Task: estimate the r²SCAN result for KMo$_{2}$S$_{4}$ (P2).
Answer: electron effective mass along [100] 0.81 m₀, electron effective mass along b 1.1 m₀ and effective mass of electrons along the crystallographic c axis 15 m₀

Q: What does r²SCAN give for GaAl(PO$_{4}$)$_{2}$ (C2)?
A: The m$_{e}$* (15° from c*) is 0.60 m₀ and the m$_{e}$* perpendicular to that axis is 0.57 m₀.

Task: estimate the r²SCAN result for Cs$_{2}$RbCdH$_{5}$ (I4/mcm).
Answer: in-plane electron effective mass m*$_{ab}$ 0.54 m₀ and effective mass of electrons along the crystallographic c axis 0.46 m₀

Task: estimate the r²SCAN+rVV10 result for AgCdCl$_{6}$ (P$\bar{1}$).
Answer: effective mass of electrons at an angle of 12° to [110] 19 m₀ and m$_{e}$* (13° from c*) 36 m₀

Q: What does r²SCAN+rVV10 give for Cs2RbScBi2 (Ibam)?
A: The electron effective mass along [100] is 0.34 m₀, the electron effective mass along b is 0.40 m₀ and the effective mass of electrons along the crystallographic c axis is 0.44 m₀.

Q: What does r²SCAN give for Nd$_{3}$AgSiS$_{7}$ (P6$_{3}$)?
A: The in-plane electron effective mass m*$_{ab}$ is 1.5 m₀ and the effective mass of electrons along the crystallographic c axis is 0.59 m₀.

Task: estimate the r²SCAN result for Ca2SnIrO6 (P21/c).
Answer: effective mass of electrons along the crystallographic c axis 5.2 m₀ and electron effective mass along b 13 m₀

Task: estimate the r²SCAN result for Tl$_{2}$ZnPu$_{3}$O$_{12}$ (C2/m).
Answer: electron effective mass along b 3.3 m₀ and m$_{e}$* (10° from c*) 29 m₀

Q: What does r²SCAN give for Li5InO4 (P2/m)?
A: The effective mass of electrons at an angle of 21° to [101] is 0.49 m₀, the electron effective mass along b is 0.52 m₀ and the effective mass of electrons at an angle of 18° to [10$\bar{1}$] is 0.65 m₀.

Q: What does r²SCAN+rVV10 give for Cs2RbScBr6 (Pmmn)?
A: The electron effective mass along [100] is 4.0 m₀, the electron effective mass along b is 4.5 m₀ and the effective mass of electrons along the crystallographic c axis is 5.7 m₀.

Task: estimate the r²SCAN result for Li$_{2}$CuBrCl$_{2}$ (Cmc2$_{1}$).
Answer: effective mass of electrons along the crystallographic c axis 0.41 m₀, electron effective mass along [100] 0.44 m₀ and electron effective mass along b 0.44 m₀

Task: estimate the r²SCAN result for chrysoberyl (beryllium aluminum oxide).
Answer: electron effective mass along b 0.42 m₀, electron effective mass along [100] 0.44 m₀ and effective mass of electrons along the crystallographic c axis 0.47 m₀

Task: estimate the r²SCAN+U result for Ba$_{4}$FeRh$_{2}$O$_{9}$ (P321).
Answer: effective mass of electrons along the crystallographic c axis 0.78 m₀

Q: What does r²SCAN+rVV10 give for C30H39N3O7 (P1)?
A: The electron effective mass along [100] is 5.2 m₀ and the electron effective mass m$_{e}$* (17° off the b-axis) is 33 m₀.

Q: What does r²SCAN+rVV10 give for C$_{8}$H$_{10}$N$_{2}$O$_{2}$ (P2$_{1}$)?
A: The electron effective mass along [100] is 3.0 m₀ and the electron effective mass along b is 18 m₀.

Q: What does r²SCAN+rVV10 give for YIn$_{2}$AlS$_{6}$ (C2/c)?
A: The electron effective mass along b is 0.64 m₀, the effective mass m$_{n}$* for electrons 18° away from the a axis is 0.68 m₀ and the m$_{e}$* (18° from c*) is 1.4 m₀.